{"compound": "3C-silicon carbide", "space_group": "No. 216", "system": "H_i-V_Si associate, 3C polytype, charge -1, spin 1, about C3v symmetry, nucleus: C with 1 H at 1.10 Å and 3 Si at 1.86 Å, 3.31 Å from the atom with the most spin", "method": "DD-PBE0 on HSE06 geometries", "A_iso(¹³C) [MHz]": -5.05, "dipolar part of the ¹³C hyperfine interaction, (A∥ − A_iso)/2 [MHz]": -0.10, "integrated spin magnetization in the atom's Voronoi volume [electrons]": 0.006}
{"compound": "diamond (carbon)", "system": "V_C-B_C associate, charge 0, spin 1/2, about Cs symmetry, nucleus: C with 4 C at 1.53 to 1.55 Å, 2.43 Å from the atom with the most spin, mean of 2 alike", "method": "HSE06", "remark": "may be spin-contaminated", "A_iso(¹³C) [MHz]": 26.4, "dipolar part of the ¹³C hyperfine interaction, (A∥ − A_iso)/2 [MHz]": 4.23, "integrated spin magnetization in the atom's Voronoi volume [electrons]": 0.032, "PAW-sphere s spin population of the atom [electrons]": 0.004, "p-orbital spin population in the atom's PAW sphere [electrons]": 0.021}